DFT results

- MgZn5S4Se2 (P3m1), at 2 GPa: PBEsol atomic volume 20.2 Å³/atom
- NiAs-type niobium monosulfide, -2.25% uniaxial strain along [11-20], other dimensions held: r2SCAN DOS within ~0.2 eV of EF 0.641 states/eV per atom, average band velocity magnitude at EF 5.441 10⁵ m/s, E_strained − E_unstrained 6.333 meV per atom, uniaxial tensile stress (negative in compression) -5.981 GPa